| Compound | Symmetry | Case | Method | Remark | Formation energy [eV] |
|---|---|---|---|---|---|
| Ca2Ag3Ga4Al | P-4m2 | neutral O interstitial, 30-atom cell, from the pure elements | r2SCAN | - | -3.23 |
| Ge1 La5 Se4 | I4/m, No. 87 | neutral native Se interstitial, 30-atom cell, from the pure elements | r2SCAN | - | 0.47 |
| Cu1 S2 Y1 | P2₁/c, No. 14 | neutral Cu vacancy defect, 32-atom cell, from the pure elements | PET-OMat-S (machine-learned potential) | - | 0.24 |
| F3 N2 O1 Sr6 | C2/m, No. 12 | neutral interstitial Cu, 36-atom cell, from the pure elements | PBEsol | - | 2.90 |
| Hg1 S3 Se3 Zn5 | Pmm2, No. 25 | neutral Hg antisite on the S site (site 3 of 3), 24-atom cell, from the pure elements | r2SCAN | - | 2.84 |
| ordered Sn₀.₂₅Si₀.₇₅ | P-4m2, No. 115 | neutral Sn antisite on the Si site (site 3 of 5), 24-atom cell, Sn-rich | OFR2 | doubtful: it includes the strain energy of another functional's geometry | 0.37 |
| ordered InP₀.₈Sb₀.₂ | Cm, No. 8 | neutral native Sb interstitial, 30-atom cell, from the pure elements | PBEsol | - | 3.04 |
| Br2 I1 V1 | Cmcm, No. 63 | neutral Br vacancy defect, 32-atom cell, from the pure elements | LDA | doubtful: it includes the strain energy of another functional's geometry | 2.86 |
| Al6 Nb1 Ni3 Ta2 | Cm, No. 8 | neutral Nb antisite on the Al site (site 3 of 6), 36-atom cell, from the pure elements | PET-MAD-S 1.6 (machine-learned potential) | - | -0.17 |
| Pb4 Sn3 Te7 | P-1, No. 2 | neutral Sn vacancy defect (site 1 of 2), 28-atom cell, from the pure elements | HSE06 | doubtful: it includes the strain energy of another functional's geometry | 1.05 |
| C1 Hf4 N7 Zr4 | Cm, No. 8 | neutral interstitial O, 48-atom cell, from the pure elements | PBEsol | - | -0.38 |
| Cd2 Hg1 Mg3 Te6 | Cm, No. 8 | neutral Mg antisite on the Cd site (site 2 of 2), 36-atom cell, from the pure elements | LDA | doubtful: it includes the strain energy of another functional's geometry | -0.89 |
| IrRh | R-3m | neutral Rh vacancy, 32-atom cell, Rh-rich | PBEsol | doubtful | 1.97 |
| CsRbHgTe | F-43m | neutral Cs-on-Rb antisite, 32-atom cell, from the pure elements | HSE06 | - | -0.06 |
| O2 Zr1 | C2/m, No. 12 | neutral Zr vacancy defect (site 2 of 2), 36-atom cell, O-rich | optB88-vdW | doubtful: it includes the strain energy of another functional's geometry | 6.28 |
| Ag2 Ca1 Se4 Te1 | Imma, No. 74 | neutral Ag vacancy defect (site 1 of 2), 32-atom cell, from the pure elements | BEEF-vdW | doubtful: it includes the strain energy of another functional's geometry | 0.51 |
| Bi1 N1 O5 Sr1 | P1, No. 1 | neutral O vacancy defect (site 5 of 6), 32-atom cell, from the pure elements | r2SCAN | - | 4.12 |
| C4 Mo3 Nb1 Ti4 | R3m, No. 160 | neutral interstitial H, 24-atom cell, from the pure elements | r2SCAN+D3(BJ)-ATM | - | -0.78 |
| Pt2Cu3 | Pm | neutral Cu-on-Pt antisite (site 1 of 4), 30-atom cell, Cu-rich | vdW-DF-cx | doubtful: it includes the strain energy of another functional's geometry | -0.13 |
| Au2 Hf1 | I4/mmm, No. 139 | neutral Au vacancy defect, 27-atom cell, Hf-rich | r2SCAN | - | 0.49 |
| ordered AgTe₀.₅SSe₀.₅ | Cc, No. 9 | neutral S antisite on the Se site, 48-atom cell, from the pure elements | PBEsol | - | -0.06 |
| Hg2ZnSeTe2 | P3m1 | neutral Hg vacancy (next to 1 Se and 3 Te), 24-atom cell, from the pure elements | HSE06 | doubtful: it includes the strain energy of another functional's geometry | 1.87 |
| AgCu4Al3 | Pmma | neutral Ag-on-Al antisite (site 1 of 3), 32-atom cell, from the pure elements | r2SCAN+SOC | doubtful: it includes the strain energy of another functional's geometry | 0.67 |
| Cs1 F5 Pd2 | C2/c, No. 15 | neutral interstitial H, 32-atom cell, from the pure elements | r2SCAN | doubtful | -1.08 |